Computed values

[HISS] PtTe5 (P2/m), (100) surface, 5.1 Å film (remark: doubtful: it includes the strain energy of another functional's geometry): surface energy = 0.37 J/m2
[HSE06] SrO3(100) (Aea2), 11.7-Å-thick slab: surface energy = 0.48 J/m2